Calculated properties

When Cr diffusion via vacancies in IrO2 (iridium oxide) (space group P42/mnm, tetragonal) (substitutional on the Ir site, paired with V_Ir) is calculated with r2SCAN, the Bader charge of Cr in the lowest-energy configuration is 1.96 e, the magnetic moment of Cr in the lowest-energy state is 2.46 μB, the ground-state relaxation volume is -6.4 Å3 and the closest Cr-O contact in the lowest-energy structure is 1.94 Å.